First-principles data

Formula; Case; Theory; Result
[NbF6]⁻ dissolved in water; octahedral, singlet; ωB97M-V/SMD//B3LYP-D4 with no outer waters; Wiberg bond order from Nb to F 0.71
[NbOF2(OH)(H2O)2](aq); distorted octahedral, singlet; ωB97M-V/SMD//B3LYP-D4 with no outer waters; "Wiberg bond order from Nb to F 0.64; Wiberg bond order from Nb to oxo 1.84; Wiberg bond order from Nb to hydroxide 0.92; lowest Wiberg bond order from Nb to water 0.18; highest Wiberg bond order from Nb to water 0.28"